Calculated properties

- VTe2 (R3m): LDA (remark: doubtful: differences from other cells or methods may come from unequal k-meshes, smearings or other settings) total magnetic moment per atom 0.21 μ_B/atom
- SmCuGe (P4/nmm): r²SCAN (remark: not the ground state) total magnetic moment per atom 1.90 μ_B/atom
- NpAlGa (No. 191), +2.4% biaxial strain in the (0001) plane: TM total magnetic moment per atom 1.23 μ_B/atom
- Mn₂Ni₃AlS₈ (No. 166): PBEsol total magnetic moment per atom 0.36 μ_B/atom
- GdCdAsO (P4/nmm), -2.4% biaxial strain in the (001) plane: PBEsol total magnetic moment per atom 1.75 μ_B/atom
- Ti₂Cr₂CN₃ (No. 35): r²SCAN total magnetic moment per atom 0.00 μ_B/atom
- ZnMnSi (No. 129): HSE06 (remark: not the ground state; doubtful: the cell isn't fully relaxed) total magnetic moment per atom 1.25 μ_B/atom
- EuCa₂Sn₄ (No. 71): PBEsol+SOC total magnetic moment per atom 1.00 μ_B/atom
- Mn₂Pt₁₀AsP (No. 139), spins ferromagnetic: HSE06 total magnetic moment per atom 0.70 μ_B/atom
- Fe₃Co₄Ge (No. 123): PBEsol total magnetic moment per atom 1.77 μ_B/atom
- MoSn₂S₄Se₂ (No. 12), +2% biaxial strain in the (001) plane, other dimensions held: rev-vdW-DF2 total magnetic moment per atom 0.09 μ_B/atom
- VFeCoGa (No. 216), +1.6% uniaxial strain along [001], other dimensions held: PBEsol total magnetic moment per atom 0.24 μ_B/atom
- TmAgTe₂ (No. 166): PBEsol total magnetic moment per atom 0.40 μ_B/atom
- Ti3Co2Cu2 (I4/mmm): WC (remark: doubtful: the run may have ended in a false, metastable or unconverged electronic or spin state) total magnetic moment per atom 0.00 μ_B/atom
- Dy₂CuGa (No. 123), -0.75% uniaxial strain along [001]: PBEsol+SOC (remark: not the ground state) total magnetic moment per atom 2.30 μ_B/atom
- CeAs₅ (No. 11), at 4.5 GPa: HSE06 total magnetic moment per atom 0.17 μ_B/atom